First-principles data

monoclinic FeCo4Ni8 [C2/m] | DFT-r2SCAN | largest atomic moment 3.02 μB | magnetisation 1.33 T | size of the spin polarisation at Fermi level 67 % | lead of parallel spins over the best other order 60 meV per magnetic atom
rhombohedral GaVO3 [R-3] | r²SCAN+U | largest atomic moment 1.50 μB | magnetisation 0.00 T | lead of parallel spins over the best other order -18 meV per magnetic atom